Computed values

formula & space group & case & theory & remark & result \\
\hline
bare Si(100), with buckled dimers (p(2×2)) & - & one impact of a neutral 5 eV Cl atom, incident along the normal, on a line that passes 1.79 Å from Si at the top and 0.84 Å from Si 1.4 Å below the top, slab at 0 K & RPBE on r2SCAN geometries & not checked against measurements; one trajectory, not a mean & lasting ΔE: relaxed slab with Cl and whatever it lost, at rest, minus pristine slab and free Cl -2.78 eV \\
orthorhombic zirconium disilicide & Cmcm, No. 63 & Sc in solid solution, rich limits from the elemental reference phases or the onset of spontaneous vacancy formation, neglecting secondary compound phases & PBEsol on r2SCAN geometries & the same calculation in r2SCAN missed its lab check & activation energy for Zr-vacancy-mediated diffusion at equilibrium under Zr-rich conditions, referenced to the most stable site 9.24 eV; Si-rich equilibrium activation enthalpy of diffusion via V_Zr, with its most stable site as the zero of energy 6.55 eV \\
Cu2Al3 & P-3m1 & free-standing 2.99 nm thick (0001) film, 30 atomic layers, both faces Al-terminated and cut 0.95 Å above the next Cu layer & r2SCAN meta-GGA & this method missed its lab check on elements' work functions; magnetic here, unlike the bulk, perhaps spuriously & work function Φ 4.35 eV \\
cubic triniobium aluminide & Pm$\bar{3}$n, No. 223 & freestanding 0.92-nm-diameter nanowire oriented along the [110] direction, 28 atoms/cell, cell formula Al$_7$Nb$_{21}$ & RPBE on rescaled r2SCAN geometries & not checked against measurements & excess energy with respect to bulk at 0 K 0.976 eV per atom; surface excess energy based on nominal area at 0 K 2.02 J m⁻² \\